DFT results

## InAlSn<sub>2</sub>O<sub>6</sub> in R3, under biaxial strain of -0.5% in the (0001) plane
PBEsol results
harmonic mean of the directional hole effective masses: 2.247 m0
strain energy per atom: 0.610 meV per atom
⟨σ<sub>∥</sub>⟩ (tension positive): -1.361 GPa

## calcium oxide, at 0.5 GPa
PW91 results
harmonic mean of the directional hole effective masses: 0.869 m0

## B3NPAs in P3m1
PET-OMAD-S (machine-learned potential) results
remark: without LO-TO splitting
highest optical phonon frequency at Γ: 950 cm-1

## In<sub>3</sub>GaSe<sub>3</sub>S in P3m1, under biaxial strain of -1% in the (0001) plane
HSE06 results
calculated VBM–CBM gap: 1.44 eV